DFT results

According to rVV10, ZnGaN2 [#115] has a cell volume per atom of 12.2 Å^3/atom.
According to PET-OMat-S (machine-learned potential), RbNaAsH [#156] has a cell volume per atom of 27.6 Å^3/atom.
According to r2SCAN, Mg3Cu3S4Te2 [#156] (at 4 GPa) has a cell volume per atom of 21.1 Å^3/atom.
According to PET-OMat-S (machine-learned potential), WRu2Ge [#123] has a cell volume per atom of 14.4 Å^3/atom.
At the PBEsol level, YAl [#221] shows a cell volume per atom of 22.6 Å^3/atom.
According to HSE06, MgAgSeSO6 [#8] has a cell volume per atom of 14.5 Å^3/atom.
At the BEEF-vdW level, MgCd5S6 [#8] (ε_biax = -1.2% in the (010) plane) shows a cell volume per atom of 25.7 Å^3/atom.
According to optPBE-vdW, GeSe2O6 [#14] has a cell volume per atom of 14.4 Å^3/atom.